Computed values

With DFT-r2SCAN, we obtain for CuAg3Au2 in P-1 a resistivity times mean free path along worst axis of 11.8 ×10⁻¹⁶ Ω m².